Computed values

Formula  Space group  Functional  Result
K2HgSnSe4  I-42m  crystal optics for second-harmonic generation (r²SCAN+rVV10's bands, shifted to HSE06's gap)  shortest phase-matched second-harmonic wavelength 529 nm; birefringence at 10600 nm 0.436
monoclinic tin(II) phosphite  Cc, #9  crystal optics for second-harmonic generation (r²SCAN+rVV10's bands, shifted to HSE06's gap)  shortest phase-matched second-harmonic wavelength 442 nm; birefringence at 1064 nm 0.057